Calculated properties

Crystal; Case; Functional; Remark; Total electron-impact ionization cross section at 10 eV [Å²]; Total electron-impact ionization cross section at 12 eV [Å²]; Total electron-impact ionization cross section at 15 eV [Å²]; Total electron-impact ionization cross section at 20 eV [Å²]; Total electron-impact ionization cross section at 30 eV [Å²]; Total electron-impact ionization cross section at 50 eV [Å²]
gaseous Ga(hfac); name: (hexafluoroacetylacetonato)gallium; binary-encounter-Bethe (BEB) theory on Hartree-Fock orbitals with an ωB97M-V threshold; not checked against measurements; 0.0104; 0.441; 1.24; 3.05; 7.99; 13.9
gaseous Pd(OH); name: hydroxopalladium; binary-encounter-Bethe (BEB) theory on Hartree-Fock orbitals with an ωB97M-V threshold; "not checked against measurements; Hartree-Fock's electronic state may differ from DFT's"; 0.0996; 0.432; 1.38; 3.06; 5.28; 7.19
gaseous BH3(PMe3); name: trihydrido(trimethylphosphine)boron; binary-encounter-Bethe (BEB) theory on Hartree-Fock orbitals with an ωB97M-V threshold; not checked against measurements; 0.00438; 0.528; 1.95; 5.29; 10.4; 14.3
gaseous MoO2(OiPr); name: isopropoxodioxomolybdenum; binary-encounter-Bethe (BEB) theory on Hartree-Fock orbitals with an ωB97M-V threshold; "not checked against measurements; Hartree-Fock's electronic state may differ from DFT's"; 0.0796; 0.229; 0.957; 3.85; 8.73; 13.3
gaseous pyridine; -; binary-encounter-Bethe (BEB) theory on Hartree-Fock orbitals with an ωB97M-V threshold; not checked against measurements; 0.0492; 0.593; 1.65; 3.90; 7.57; 10.9
gaseous GeH3(SiMe3); name: (trimethylsilyl)germane; binary-encounter-Bethe (BEB) theory on Hartree-Fock orbitals with an ωB97M-V threshold; not checked against measurements; 0.117; 0.577; 2.32; 6.39; 12.0; 16.0
gaseous RhH3; name: rhodium trihydride; binary-encounter-Bethe (BEB) theory on Hartree-Fock orbitals with an ωB97M-V threshold; "not checked against measurements; Hartree-Fock's electronic state may differ from DFT's"; 0.0753; 0.365; 1.53; 3.32; 5.49; 7.08
gaseous CFBr2I; name: dibromofluoroiodomethane; binary-encounter-Bethe (BEB) theory on Hartree-Fock orbitals with an ωB97M-V threshold; not checked against measurements; 0.0355; 0.741; 2.98; 6.47; 10.9; 14.2
gaseous YCl2(SMe); name: dichloro(methanethiolato)yttrium; binary-encounter-Bethe (BEB) theory on Hartree-Fock orbitals with an ωB97M-V threshold; "not checked against measurements; Hartree-Fock's electronic state may differ from DFT's"; 0.135; 0.772; 3.06; 7.19; 12.3; 16.1
gaseous WHCl2; name: dichlorohydridotungsten; binary-encounter-Bethe (BEB) theory on Hartree-Fock orbitals with an ωB97M-V threshold; "not checked against measurements; Hartree-Fock's electronic state may differ from DFT's"; 0.127; 0.377; 1.54; 4.49; 8.10; 10.8
gaseous SbH2Br; name: bromodihydridoantimony; binary-encounter-Bethe (BEB) theory on Hartree-Fock orbitals with an ωB97M-V threshold; not checked against measurements; 0.0633; 0.668; 2.37; 4.90; 7.80; 9.47
gaseous Ir(O2CH); name: (formato)iridium; binary-encounter-Bethe (BEB) theory on Hartree-Fock orbitals with an ωB97M-V threshold; "not checked against measurements; Hartree-Fock's electronic state may differ from DFT's; a ground state's spin is unsure"; 0.123; 0.653; 1.90; 4.05; 7.24; 9.99
gaseous Pd(CO)4; name: tetracarbonylpalladium; binary-encounter-Bethe (BEB) theory on Hartree-Fock orbitals with an ωB97M-V threshold; "not checked against measurements; Hartree-Fock's electronic state may differ from DFT's"; 0.348; 0.980; 2.05; 4.17; 8.98; 13.7
gaseous VO(NH2); name: amidooxovanadium; binary-encounter-Bethe (BEB) theory on Hartree-Fock orbitals with an ωB97M-V threshold; "not checked against measurements; its ionization threshold is unsure; Hartree-Fock's electronic state may differ from DFT's"; 0.172; 0.463; 1.32; 2.96; 5.17; 7.10
gaseous AlMe2(OSiMe3); name: dimethyl(trimethylsiloxo)aluminium; binary-encounter-Bethe (BEB) theory on Hartree-Fock orbitals with an ωB97M-V threshold; not checked against measurements; 0.0541; 0.503; 2.07; 7.29; 14.6; 20.5
gaseous PH(OMe); name: hydrido(methoxo)phosphorus; binary-encounter-Bethe (BEB) theory on Hartree-Fock orbitals with an ωB97M-V threshold; not checked against measurements; 0.256; 0.622; 1.41; 2.98; 5.49; 7.55